Computed values

Crystal; Space group; Theory; Remark; Formation enthalpy [eV per atom]
Mg4Pt3Al; P4/mmm; AM05; doubtful: it includes the strain energy of another functional's geometry; -0.62
HgCd₆Se₅Te₂; R3m, No. 160; PBEsol; -; -0.45
C₁₂H₁₄Cl₂N₂O₈; P1̄, No. 2; SevenNet-l3i5+D3(BJ) (machine-learned potential); -; -0.13
HfTaNb; P3m1, No. 156; HSE06; doubtful: it includes the strain energy of another functional's geometry; 0.07
TiMn₂In; P4/mmm, No. 123; PBEsol; doubtful; -0.02
Ge₄Sn₂SeTe₅; P3m1, No. 156; MACE-MPA-0 (machine-learned potential); -; -0.19
Mo2Ru3Co3; Amm2; PET-OMat-S (machine-learned potential); -; -0.02
TiNbSi₂As₂; P4mm, No. 99; TM; -; -0.77
Co₄PdMn; Cm, No. 8; PBEsol; doubtful; 0.11
ZnSnSeTe; Amm2, No. 38; r2SCAN+rVV10; -; -0.13
BaGdO₆I; P312, No. 149; HSE06; doubtful: it includes the strain energy of another functional's geometry; -1.96
Sn5GePb4; Cm; PBEsol; -; 0.18
Mg₄ZnS₄Se; P1, No. 1; PBEsol; -; -1.26
C₁₄H₁₄Br₂N₂OZn; P1̄, No. 2; rVV10; -; -0.25
CdCoC₄N₄Se₄; I4̄, No. 82; HSE06; doubtful: it includes the strain energy of another functional's geometry; 0.13
In₃Al₂N₄As; Imm2, No. 44; PET-OMat-S (machine-learned potential); -; -0.32
LaFeGa5; P4/mmm; optB88-vdW; "not the ground state; doubtful: it includes the strain energy of another functional's geometry"; -0.32
Y₂MoCo₂; Immm, No. 71; PBEsol; -; -0.13
SrMgS2O8; R-3; HSE06; doubtful: it includes the strain energy of another functional's geometry; -2.22
Ag₂LiSbSe₄; I4̄2m, No. 121; HSE06; -; -0.43
Y4Si5Ge; C2/m; BEEF-vdW; doubtful: it includes the strain energy of another functional's geometry; -0.67
BaSrSnO₄; Cmcm, No. 63; HSE06; -; -2.45
Sc₂ZrTaN₄; P2/m, No. 10; RPA@r2SCAN; -; -1.79
Ba₃SrRh₂O₈; P3̄m1, No. 164; PBEsol; -; -1.78
Co₃PtNi₂; P3m1, No. 156; N12; doubtful: it includes the strain energy of another functional's geometry; 0.05
Ba₆GaBiSb; P6̄, No. 174; vdW-DF; doubtful: it includes the strain energy of another functional's geometry; -0.78
DyPdAl2; Cmcm; MACE-MPA-0 (machine-learned potential); -; -0.80
K₂SrPbI₆; Fm3̄m, No. 225; PBEsol; -; -1.35
calcium indium oxide; R3̄m, No. 166; LDA; -; -2.27
MgTi3Ir4; R-3m; HSE06; -; -0.92
B3AlN3As; Pmm2; PET-OMat-S (machine-learned potential); -; -0.62
SrGeH₆; R3̄m, No. 166; PET-MAD-S 1.6 (machine-learned potential); -; -0.03